Computed values

- Tl₂NbBr₄F₂ (I4/mmm, no. 139): r²SCAN+rVV10 largest sphere-integrated spin magnetic moment 0.39 μ_B